Calculated properties

CMo2 (P-3m1) was studied in r2SCAN, where its lowest optical phonon at the zone centre (negative if imaginary) equals 187.2 cm⁻¹. Sr2AlNbO6 (I4/m) was studied in PBEsol, where its lowest optical phonon at the zone centre (negative if imaginary) equals 18.31 cm⁻¹. Within SevenNet-l3i5 (machine-learned potential), CaAl2Te4 (P4/nbm) is found to have a lowest optical phonon at the zone centre (negative if imaginary) of 40.81 cm⁻¹. Sc6NiRu2Ir3 (C2/m) (+2% uniaxial strain along [010]) was studied in CHGNet 0.3.0 (machine-learned potential), where its lowest optical phonon at the zone centre (negative if imaginary) equals -26.40 cm⁻¹. 2H-SnS2 (P-3m1) (+0.75% shear strain between [0001] and [11-20]) was studied in r2SCAN+D3(BJ), where its lowest optical phonon at the zone centre (negative if imaginary) equals 208.7 cm⁻¹. Au3Cu (I4/mmm) (under biaxial strain of -2.4% in the (100) plane) was studied in EAM (force field), where its lowest optical phonon at the zone centre (negative if imaginary) equals 93.25 cm⁻¹. Within r2SCAN, SrIrRhO6 (P312) is found to have a lowest optical phonon at the zone centre (negative if imaginary) of 78.24 cm⁻¹. Within PBEsol, RbYTe2 (P-3m1) is found to have a lowest optical phonon at the zone centre (negative if imaginary) of 57.89 cm⁻¹, a mean electronic relative permittivity of 6.764 and a long-wavelength refractive index (mean over directions) of 2.601.